DFT-PBE gives Si2N2O [Cmc21] a formation energy from the elements of -1.63 eV/atom. In the lab, it shows a formation enthalpy of -887.5 kJ/mol (sinoite, 298.15 K).
DFT (LDA) gives TlInS2 [I4/mcm, no. 140] (remark: doubtful: it includes the strain energy of another functional's geometry) a formation energy from the elements of -0.57 eV/atom.
DFT-PBEsol predicts that Li2CuAs [P6_3/mmc, no. 194] has an elastic constant C33 of 87.85 GPa, an elastic constant C44 of 27.05 GPa, a VRH Poisson's ratio of 0.212, a longitudinal sound velocity v_l (polycrystalline) of 5.088 km s⁻¹, a polycrystalline transverse sound velocity of 3.075 km s⁻¹ and an elastic Debye temperature θ_D of 414.3 K.
vdW-DF-C09 gives CdAg2S2 [P-3m1, no. 164] a formation energy from the elements of -0.36 eV/atom.